Hf2TiVO8 (space group Cm) (-0.75% uniaxial strain along [001]) was studied in DFT-PBEsol (remark: doubtful), where its electron effective mass equals 2.40 m_e. Fe3CoMnNi (space group P4mm) was studied in DFT-PBEsol (remark: doubtful), where its volumetric mass density equals 8.970 g/cm³, its average nearest-neighbour interatomic distance equals 2.446 Å, its length of lattice vector a equals 2.446 Å, its lattice parameter c equals 10.52 Å and its mean distance between the manganese site and the 12 closest atoms equals 2.449 Å. SnGe2O6 (space group C222) was studied in mBJ (remark: doubtful), where its reciprocal of the direction-averaged inverse hole effective mass equals 5.385 m_e. A free-standing 2D crystal of CdCl2 (+1.6% biaxial strain in its plane) was studied in SevenNet-0 (machine-learned potential) (remark: without LO-TO splitting), where its top zone-centre optical mode equals 191 cm^-1. Within AM05, cubic Li2S (+2% biaxial strain in the (001) plane, other dimensions held) is found to have a strain energy of 3.747 meV per atom and a ⟨σ∥⟩ (tension positive) of 1.882 GPa. Within GLLB-SC, a free-standing 2D crystal of ZnBi2Te4 (+1.2% biaxial strain in its plane) is found to have an electron effective mass of 0.25 m_e. Within DFT-PBEsol, SnSi3O8 (space group Pmmm) (+1% biaxial strain in the (001) plane) is found to have an electron effective mass of 0.33 m_e. Na2Nb2O3S3 (space group R3) was studied in DFT-PBEsol, where its mean atomic volume equals 16 Å3/atom. Within DFT-PBEsol, SrTiO3 (space group P4mm) (+1.6% biaxial strain in the (001) plane, other dimensions held) is found to have a lowest optical phonon frequency at Γ (imaginary shown as negative) of -156.1 cm^-1. Pt2CuAl (space group P4/mmm) (-1.5% uniaxial strain along [110]) was studied in PET-OMAD-S (machine-learned potential), where its strain energy equals 2.590 meV per atom and its σ_uniaxial (tensile > 0) equals -4.116 GPa. Within DFT-r2SCAN, GeSi7 (space group Pmm2) (+4.5% shear strain between [100] and [010]) is found to have an electron effective mass of 0.27 m_e. Within DFT (LDA), Ge4SSe3 (space group Cm) is found to have an electron effective mass of 0.22 m_e. Within PBEsol+D3, alpha-NaS is found to have a calculated electronic band gap of 0.8 eV. Y4HfZrSi2O14 (space group Cm) was studied in DFT-PBEsol (remark: doubtful: it includes the strain energy of another functional's geometry), where its E_form equals -3.4 eV/atom. Within DFT-PBEsol, YBaCuFeO5 (space group P4mm) is found to have a DOS near EF (about ±0.2 eV) of 0.248 states/eV per atom, a near-EF spin polarization of -10.72 % and a largest single-site spin moment (m_max) of 3.464 μB. Within DFT-PBEsol, Ti2Ga6C (space group Fm-3m) is found to have a length of lattice vector a of 8.134 Å and a volumetric mass density of 6.493 g/cm³. SrGaSn (space group P6_3/mmc) was studied in MACE-MPA-0 (machine-learned potential) (remark: without LO-TO splitting), where its top zone-centre optical mode equals 180 cm^-1. A free-standing 2D crystal of Nb2Se2STe (+2% uniaxial strain in its plane, at right angles to a shortest lattice vector) was studied in DFT-PBE, where its DOS near EF (about ±0.2 eV) equals 0.865 states/eV per atom, its strain energy equals 3.517 meV per atom and its 2D uniaxial stress σ (positive in tension) equals 1.560 N/m. LaIrIn5 (space group P4/mmm) (-0.8% biaxial strain in the (001) plane) was studied in LDA (VWN)+SOC, where its DOS near EF (about ±0.2 eV) equals 0.332 states/eV per atom. Within DFT-r2SCAN, W3TiS7Se (space group P3m1) (remark: doubtful: it includes the strain energy of another functional's geometry) is found to have an E_form of -1.0 eV/atom. Sc2GeSiO7 (space group Cm) was studied in DFT-r2SCAN (remark: doubtful), where its reciprocal of the direction-averaged inverse hole effective mass equals 3.091 m_e. A free-standing 2D crystal of CdTeMoO6 (-1.5% uniaxial strain in its plane, at right angles to a shortest lattice vector) was studied in DFT-PBEsol, where its strain energy equals 0.285 meV per atom and its 2D uniaxial stress σ (positive in tension) equals -0.451 N/m. Within DFT-PBE, Sc5In3N8 (space group Pmm2) (+0.8% uniaxial strain along [010]) is found to have a strain energy of 0.497 meV per atom and a σ_uniaxial (tensile > 0) of 1.743 GPa. PtPdZn2 (space group Pmmm) was studied in WC, where its density of states at the Fermi level equals 0.196 states/eV per atom and its ⟨vF⟩ equals 11.41 10⁵ m/s.